crystal  case  functional  remark  result
clean Cu(111)  reaction SiMe3(OMe) → SiMe3* + OMe* (SiMe3(OMe) = methoxytrimethylsilane), 0.88 nm² supercell  RPBE//r²SCAN+rVV10  not checked against measurements  reaction energy (from the separated reactants to the adsorbed products) 1.73 eV
bare C54-TiSi2(001)  reaction Hf(NMe2)4 → Hf(NMe2)3* + NMe2* (Hf(NMe2)4 = tetrakis(dimethylamido)hafnium) at a full inhibitor layer of butanal (bound by butanal → C4H7O* + H*; 3.8 per nm²), less one molecule per cell,, 1.57 nm² cell, gas at 10 Pa  transition-state theory on r²SCAN+rVV10  not checked against measurements; from a constrained structure, not a true saddle; the inhibitors move aside, over an unknown barrier; the slab has a lower form; with estimated vibrations  log10 of the prefactor of the reaction from the adsorbed state in s⁻¹ (250 °C) 8.1; log10 of the rate constant of the reaction from the adsorbed state in s⁻¹ (250 °C) -11.9
polar dissociation of an isolated BHCl₂ molecule to BCl₂⁺ and H⁻ by electron impact  -  B2GP-PLYP-D3(BJ)//ωB97X-D3(BJ)  not checked against measurements  thermochemical threshold energy at 0 K 11.17 eV
amorphous In-Ga-Zn-O (In:Ga:Zn = 3:1:2)  O atom (of a hydroxyl; neighbours Zn at 1.94 Å (which has 4 O), Zn at 2.11 Å (4 O), In at 2.30 Å (6 O); H at 0.975 Å; 0.98 Å from the defect) at interstitial H (charge +1; as a hydroxyl; nearest metals Zn at 2.3 Å, Zn at 2.5 Å, Zn at 2.5 Å, In at 2.6 Å and In at 2.7 Å), convolved with a 1 eV broadening function, energies calibrated on the observed peak of ZnO  r²SCAN with half a core hole  such values missed their lab check; a learned potential made the glass  onset of the O K-edge absorption (where the cross-section reaches 0.25 Mb) 533.91 eV; centroid of the O K-edge absorption (over 528 to 548 eV) 539.87 eV; peak energy of the O K-edge absorption (1st of 3 peaks) 535.8 eV; peak energy of the O K-edge absorption (2nd of 3 peaks) 537.7 eV; peak energy of the O K-edge absorption (3rd of 3 peaks) 539.2 eV